Compound; Case; Theory; Remark; Result
stepped (000-1) surface of 4H-SiC (bilayer step height), all other surface sites capped by H; reaction Br* + H* → HBr(g) (recombinative desorption) at an atom of a step's edge and the lower terrace's nearest (Si-Br and C-H), 2.62 nm² slab cell; rev-vdW-DF2//r2SCAN+rVV10; "r2SCAN+rVV10 missed its lab check on barriers; a spin crossing wasn't calculated"; ΔE‡ 3.94 eV
(2×1)-reconstructed Si0.5Ge0.5(100) surface with each dimer atom terminated by one chlorine atom; etch step (*Ge)2(*GeCl)SiCl + HCl(g) → (*Ge)2SiCl2 + *GeHCl (HCl breaking the Si-Ge dimer bond), Si site with initial bond lengths Si-Cl 2.04 Å and Si-Ge 2.38, 2.39, 2.46 Å, breaking the 2.46 Å bond, 1.22 nm² cell; r2SCAN+rVV10; "this method missed its lab check on barriers; one random arrangement of the alloy"; "activation energy from the adsorbed state 1.69 eV; transition-state energy minus the sum of the isolated reactant energies 1.52 eV; E_a (reverse) 1.65 eV; E_a,overall (largest value of later-state energy minus earlier-state energy) 1.69 eV"
OH-terminated a-Al2O3, 7.2 OH/nm²; etch step *Al + *OH + HCl(g) + H2O(g) → *Al-Cl + H2O(g) + H2O(g) (HCl turning OH into H2O, with H2O as the proton's relay), lateral cell area of 1.11 nm²; r2SCAN+rVV10; "not checked against measurements; a barrierless path may exist; a higher saddle may lie on the way; one patch of a glass that a learned potential made; other bonds change too; the saddle covers only a later part of the step; the saddle may be that of another motion; the surface is metastable, as it has a lower form"; "E_a from an intermediate 0.18 eV; relative energy of the transition state, with the separated reactants as zero -1.46 eV; overall activation energy with desorption included, taken as the largest climb from any state to a later one 1.27 eV"
H/Si(110) surface, H-covered everywhere but the reaction site; reaction Ge2H6(g) → Ge2H5* + H* (dissociative adsorption) at two top atoms that surface each other across a trough (bare Si and bare Si), 1.25 nm² slab cell; r2SCAN+rVV10; "this method missed its lab check on barriers; a barrierless path may exist"; "activation energy from the adsorbed state 0.06 eV; ΔE‡ measured from the infinitely separated reactants -0.26 eV; energy barrier of the reverse step 2.39 eV; overall kinetic barrier (largest cumulative energy climb between any state and a later one) 0.06 eV"
amorphous SiO2 with 4.1 OH per nm²; "etch step (*O)2Si(OH)2 + H2O(g) → (*O)Si(OH)3 + *OH (H2O breaking the Si-O back bond, with a neighbouring group of the surface as the proton's relay; once the site has reacted with 1 H2O), at the Si that starts bonded to O at 1.62, O at 1.63, O at 1.63 and O at 1.64 Å, whose 1.64 Å bond breaks, 1.45 nm² cell"; HSE06-D3(BJ)//r2SCAN+rVV10; "r2SCAN+rVV10 missed its lab check on barriers; one patch of a glass that a learned potential made; one site of one small amorphous model; the surface is metastable, as it has a lower form"; "activation energy from the adsorbed state 2.36 eV; transition-state energy minus the sum of the isolated reactant energies 1.63 eV; E_a (reverse) 1.85 eV"
Mo(110) with a (2×1) overlayer of 0.5 ML O in threefold hollow sites; reaction aniline → C6H6N* + H* (by C-H scission, with the H going to the surface's O), lateral cell area: 1.12 nm²; rev-vdW-DF2//r2SCAN+rVV10; r2SCAN+rVV10 missed its lab check on barriers; "activation barrier from the adsorbed state 1.12 eV; transition-state level, with the zero of energy at the separated reactants -0.10 eV"
bare Cu(111); "reaction Si(nPr)(OMe)3 → C6H15O3Si* + H* (by C-H scission; Si(nPr)(OMe)3 = trimethoxy(propyl)silane), 1.48 nm² cell"; RPBE//r2SCAN+rVV10; r2SCAN+rVV10 missed its lab check on barriers; "activation barrier from the adsorbed state 1.78 eV; transition-state level, with the zero of energy at the separated reactants 2.54 eV"
Ge(110), with one H on each top Ge atom; etch step (*Ge)(*GeH)2GeH + HF(g) + H2O(g) → (*Ge)(*GeH)2GeF + H2(g) + H2O(g) (HF replacing H, with H2O as the proton's relay), 1.36 nm² cell; rev-vdW-DF2//r2SCAN+rVV10; r2SCAN+rVV10 missed its lab check on barriers; "activation energy from the adsorbed state 1.35 eV; transition-state energy minus the sum of the isolated reactant energies 0.72 eV; E_a,rev (from adsorbed products) 1.51 eV"
amorphous Si3N4 surface with 4.3 NH2 nm⁻² and 4.3 NH nm⁻²; reaction N-H* + Mo(MeCp)(CO)2(NO) → N-Mo(CO)2(NO)* + MeCpH (Mo(MeCp)(CO)2(NO) = dicarbonyl(methylcyclopentadienyl)(nitrosyl)molybdenum), lateral cell area: 1.16 nm²; optB88-vdW//r2SCAN+rVV10; "r2SCAN+rVV10 missed its lab check on barriers; its edge-sharing tetrahedra may be unusually reactive; one patch of a glass that a learned potential made; the slab has a lower form"; "activation barrier from the adsorbed state 1.45 eV; transition-state level, with the zero of energy at the separated reactants 0.45 eV"
bare (100) face of TiN; reaction MoO2Br2 → MoO2Br* + Br*, lateral cell area: 1.16 nm²; rev-vdW-DF2//r2SCAN+rVV10; r2SCAN+rVV10 missed its lab check on barriers; "activation barrier from the adsorbed state 0.67 eV; transition-state level, with the zero of energy at the separated reactants -3.48 eV"
hydroxylated monoclinic HfO2(-111) with 2.3 terminal and 2.3 bridging OH/nm²; "reaction O-Hf(NEtMe)3* + H2O → O-Hf(NEtMe)2(OH)* + HNEtMe (co-reactant's ligand exchange; following O-H* + Hf(NEtMe)4 → O-Hf(NEtMe)3* + HNEtMe; the grafted Hf is bonded to two O of the surface), 1.31 nm² slab cell"; r2SCAN+rVV10; "this method missed its lab check on barriers; a higher saddle may lie on the way; the barrier may be largely the molecule's release from another site"; "activation energy from the adsorbed state 1.23 eV; ΔE‡ measured from the infinitely separated reactants -0.11 eV; E_a,rev (from adsorbed products) 0.71 eV"
a-Si2N2O with NH2, OH and NH surface densities of 1.7, 3.4 and 3.4 nm⁻²; reaction N-H* + HfCl4 → N-HfCl3* + HCl, lateral cell area: 1.18 nm²; optB88-vdW//r2SCAN+rVV10; "r2SCAN+rVV10 missed its lab check on barriers; a lower path may exist; includes a surface proton's move; its edge-sharing tetrahedra may be unusually reactive; one patch of a glass that a learned potential made; the slab has a lower form"; activation barrier from the adsorbed state 1.64 eV